Simulation summary

1. product complex (PC) for the ligand exchange InF3(g) + Al(CH3)2Cl(g) → InClF2(g) + Al(CH3)2F(g), singlet: PBE0-D3(BJ)//ωB97X-D3(BJ) (remark: not checked against measurements) H$_{rel}$ (298 K, separated reactants as zero) -268.0 kJ/mol
2. gas-phase complex formed between MoOCl$_{4}$ and N$_{2}$H$_{4}$ prior to the addition step that gives Mo(NH$_{2}$NH)(OH)Cl$_{4}$, singlet state: PW6B95-D3(BJ)//ωB97X-D3(BJ) (remark: not checked against measurements) H$_{rel}$ (298 K, separated reactants as zero) -87.9 kJ/mol